When a substitutional Mn impurity at the Zr site (MnZr) in baddeleyite (zirconia) (charge 0, spin 3/2, about C1 symmetry, nucleus: Zr with 7 O at 2.04 to 2.26 Å, 3.12 Å from the atom with the most spin) is calculated with r2SCAN on HSE06 geometries (remark: not checked against measurements), the quadrupole coupling eQVzz/h of ⁹¹Zr is -19.9 MHz.